First-principles data

## monoclinic hafnia, P_O, threefold O site, charge +1, P relaxed off the site, like an interstitial beside a vacancy
GGA-PBEsol results
2nd shortest P–O distance, counting neighbors of P and of its unrelaxed position: 2.56 Å
spring constant for stretching between phosphorus and the 2nd closest oxygen atom adjacent to it or to its initial position: 1.0 eV/Å²
d(P–O) for the 3rd closest O neighboring P or its starting site: 3.06 Å
k_stretch(P–O) for the 3rd closest O to P among those adjacent to it or to its initial site: 1.4 eV/Å²
interatomic distance between P and the 4th nearest of the oxygen atoms neighboring it or its starting position: 3.19 Å
longitudinal spring constant between phosphorus and its 4th nearest oxygen atom among the neighbors of its relaxed and initial positions: 0.7 eV/Å²